Calculated properties

When an O atom (bonded to H and C; accepting an H bond from O, donating an H bond to O) of intact adsorbed hexafluoroacetylacetone (enol) on hydroxylated m-HfO2(-111) surface with terminal OH, bridging OH and H2O coverages of 2.3, 2.3 and 2.3 nm⁻² (coverage 0.76 per nm²) is calculated with r2SCAN+rVV10 (remark: at best metastable, as a reacted form is lower; a bond of the surface opens), the bond length d(O-H) is 1.00 Å, the bond length d(O-C) is 1.41 Å, the acceptor···H separation in the H bond accepted from O–H is 1.64 Å, the donated H-bond length (H···O) is 1.64 Å and the height above the topmost non-hydrogen atom of the adsorbate-free surface is 1.1 Å.